Crystal & Symmetry & System & Method & Strain energy [meV atom⁻¹] & avg. in-plane stress (+ = tension) [GPa] \\
\hline
Ga$_{4}$PAs$_{3}$ & I$\bar{4}$2m, No. 121 & -1.5% (001) biaxial strain & PET-OMat-S (machine-learned potential) & 3.539 & -1.670 \\